First-principles data

formula; space group; system; experimental value; method; remark; result
Ti2ZrN3; Immm, no. 71; -; -; vdW-DF-cx; doubtful: it includes the strain energy of another functional's geometry; ΔE_mix vs. Fm-3m ZrN and Fm-3m TiN 56.97 meV per atom
Hf2SrBaO6; Fm-3m, no. 225; -; -; GGA-PBE; -; incompressibility 162 GPa
CuAl2; P-3m1, no. 164; (11-20) facet, 5.7 Å thick layer; -; GGA-PBEsol; doubtful; N(E) within ~0.2 eV of E_F 0.345 states/eV per atom
MoWSi4; -; (100)-cut slab, thickness ≈ 9 Å, indexed as {110} in the underlying tetragonal cell, Nb substituted for the outermost Mo; -; GGA-PBE; -; N(E) within ~0.2 eV of E_F 0.501 states/eV per atom
AlGaNAs; R3m, no. 160; (11-20) facet, 7.1 Å thick layer; -; GGA-PBE; -; E_vac − E_CBM 4.08 eV
cubic strontium titanium trioxide; Pm-3m, no. 221; -; band gap 3.2 eV (bulk); HSE06 hybrid DFT; -; "theoretical widest gap in the density of states around E_F 3.241 eV; theoretical E_gap (HOMO-LUMO) 3.241 eV"
Ni2CoMn; Pmmm, no. 47; (110) facet, 8.1 Å thick layer; -; PET-OMat-S (machine-learned potential); not the ground state; specific surface energy 1.96 J m⁻²
AlRu2Nb; Fm-3m, no. 225; (110) facet, 6.6 Å thick layer; -; GGA-PBE; -; N(E) within ~0.2 eV of E_F 0.805 states/eV per atom
Sn4Cu3Au; P2/m, no. 10; bismuth incorporated on the tin sublattice (next to 2 Au and 4 Cu), sublattice concentration 1/16; -; r2SCAN meta-GGA; -; N(E) within ~0.4 eV of E_F 0.346 states/eV per atom
Zr5HfN8; R-3m, no. 166; -; -; revPBE; -; conduction-band effective mass 0.27 m_e
Sc3In5BAl3N12; P31m, no. 157; -; -; DFT-LDA; -; enthalpy of formation -0.98 eV/atom
CaZn2Sb2; P-3m1; (11-20) surface, 6.6 Å film; -; GGA-PBE; -; E_vac − E_CBM 3.65 eV
Nb4AsP3; Pmm2, no. 25; neutral niobium vacancy (site 1 of 4), 32-atom supercell, elemental reference states; -; MACE-MPA-0 (machine-learned potential); -; E_f 3.03 eV
Al2CoIr; -; (110)-cut slab, thickness ~8 Å, Ti replacing the outermost Al atoms; -; r2SCAN meta-GGA; -; vacuum work function 4.72 eV
GeSi2; Imm2; -; -; GGA-PBE; -; volume per atom 21.5 A^3/atom
NbTaLi2O6; R3, no. 146; neutral lithium on the niobium site, 40-atom supercell, elemental reference states; -; GGA-PBE; -; E_f 12.71 eV